Crystal  Space group  System  Method  Compression modulus [GPa]
hexagonal Ag$_{2}$Ca  P6/mmm, #191  -  DFT-PBEsol  50
Ti2InTe4  P2/m  -  MACE-MPA-0 (machine-learned potential)  23
rhombohedral La$_{2}$Mn$_{17}$  R$\bar{3}$m, #166  -  PET-OMat-S (machine-learned potential)  108
cubic GaLiNbRh  F$\bar{4}$3m, #216  -  DFT (r2SCAN)  165
2H-Si$_{0.5}$Ge$_{0.5}$  -  -  DFT-PBEsol  82
trigonal ordered Si$_{1.5}$Sn$_{0.5}$C  P3m1, #156  -  MACE-MPA-0 (machine-learned potential)  111
ZnSbP  R3m  -  DFT-PBEsol  74
cubic MoRu$_{2}$Zn  Fm$\bar{3}$m, #225  -  hybrid DFT (HSE06)  275
cubic H$_{6}$NiRb$_{3}$  Fm$\bar{3}$m, #225  -  PET-OMat-S (machine-learned potential)  18
trigonal BiHKTl  P3m1, #156  -  DFT-PBEsol  18
MnCo2PtNi4  P4/mmm  -  DFT (r2SCAN)  198
tetragonal CuGdMg$_{2}$  I4/mmm, #139  fixed Mg$_{2}$GdAg cell  MACE-MPA-0 (machine-learned potential)  37